Computed values

Calculations on AsTeSe in Pm with optB86b-vdW yield a magnetization M of 0.0 Bohr magnetons per atom.
Calculations on Ag2Nb2S5 in Pmc2_1 with r²SCAN+rVV10 yield a magnetization M of 0.0 Bohr magnetons per atom.
Calculations on Th2HfO6 in Pbcn with r²SCAN yield a magnetization M of 0.0 Bohr magnetons per atom.
With r²SCAN+rVV10, we obtain for NbNi3Se5 in C2/m a magnetization M of 0.1 Bohr magnetons per atom.
With r²SCAN+rVV10, we obtain for MgPdBi2 in Pmn2_1 a magnetization M of 0.0 Bohr magnetons per atom.
With r²SCAN, we obtain for ScCo3Ge3 in C2/m a magnetization M of 0.0 Bohr magnetons per atom.
With r²SCAN, we obtain for Ti2RhCu2Ge2Si2 in Pmmn a magnetization M of 0.0 Bohr magnetons per atom.
With r²SCAN, we obtain for Ti7CrAl4N4 in P6_3mc a magnetization M of 0.0 Bohr magnetons per atom.
Calculations on MnPdF4 in R-3 with r²SCAN+U+rVV10 yield a magnetization M of 0.0 Bohr magnetons per atom.
With r²SCAN+U, we obtain for Ge3MoO6 in Ia-3 a magnetization M of 0.0 Bohr magnetons per atom.
With r²SCAN+rVV10, we obtain for Ni3GaAs3 in Cm a magnetization M of 0.0 Bohr magnetons per atom.
Calculations on SrAcFe3O7 in P2_1 with r²SCAN+U yield a magnetization M of 0.0 Bohr magnetons per atom.
Calculations on Ta3Bi5 in P4/mmm with r²SCAN+rVV10 yield a magnetization M of 0.0 Bohr magnetons per atom.
Calculations on MgGe(OH)6 in P-1 with HSE06+D3 yield a magnetization M of 0.0 Bohr magnetons per atom.
Calculations on AlC in R-3m with r²SCAN+rVV10 yield a magnetization M of 0.0 Bohr magnetons per atom.
With r²SCAN, we obtain for Zr3Ti3Cr6Ge5Si in P-62m a magnetization M of 0.6 Bohr magnetons per atom.
Calculations on CuV2S4 in Fd-3m with r²SCAN yield a magnetization M of 0.4 Bohr magnetons per atom.
With r²SCAN, we obtain for GdIrO3 in P2_1/c (remark: the magnetic order is undecided) a magnetization M of 0.0 Bohr magnetons per atom.
With r²SCAN, we obtain for Na3Cd4VS8 in P-4 a magnetization M of 0.0 Bohr magnetons per atom.
With r²SCAN, we obtain for Cd2BeO3 in P-421m a magnetization M of 0.0 Bohr magnetons per atom.
With r²SCANh, we obtain for Be19B2C9 in P6_3mc a magnetization M of 0.0 Bohr magnetons per atom.
With r²SCAN, we obtain for SnP2S6 in R3 a magnetization M of 0.0 Bohr magnetons per atom.
With r²SCAN, we obtain for CuNbO4 in Imma a magnetization M of 0.0 Bohr magnetons per atom.
With r²SCAN+rVV10, we obtain for AgPtSe2 in I4_1/amd a magnetization M of 0.0 Bohr magnetons per atom.
With r²SCAN, we obtain for WMn in Pm-3m a magnetization M of 0.7 Bohr magnetons per atom.
With r²SCAN, we obtain for MgHf2Ta2C2 in P3m1 a magnetization M of 0.0 Bohr magnetons per atom.
With r²SCAN+rVV10, we obtain for AlWO5 in P-3 a magnetization M of 0.0 Bohr magnetons per atom.
Calculations on NiTeO4 in P-42_1m with r²SCAN+U yield a magnetization M of 0.0 Bohr magnetons per atom.
Calculations on PdCrSe3 in P-31m with r²SCAN+rVV10 (remark: the magnetic order is undecided) yield a magnetization M of 0.1 Bohr magnetons per atom.
Calculations on TiNi5Ge in P63/mmc with r²SCAN yield a magnetization M of 0.0 Bohr magnetons per atom.
Calculations on Cd3AsI3 in R3m with r²SCAN yield a magnetization M of 0.0 Bohr magnetons per atom.
Calculations on Li2FeVO4 in I-4m2 with r²SCAN+U yield a magnetization M of 0.0 Bohr magnetons per atom.